Computed values

orthorhombic Pb2MgSeTe2 (space group Immm, orthorhombic) by HSEsol → calculated energy band gap 1.07 eV